Crystal, Symmetry, System, Method, Remark, Result
SnGe, R-3m, "Sb substituting for Sn, 1 in 14", DFT (LDA), doubtful: it includes the strain energy of another functional's geometry, substitution energy 0.11 eV
monoclinic ordered Sn0.5Si0.5O2, #5, -, RPBE+D3, -, calculated band gap E_g 2.59 eV
cubic MoRu (110), #221, film thickness 6.6 Å, r2SCAN+D3(BJ)-ATM, doubtful, vacuum work function 4.71 eV
Sn2GeS2Se4, -, "substitutional arsenic impurity at the selenium site (site 1 of 4) in a sheet, 12.5% As substitution", PBE+D3(BJ), doubtful, vacuum work function 4.81 eV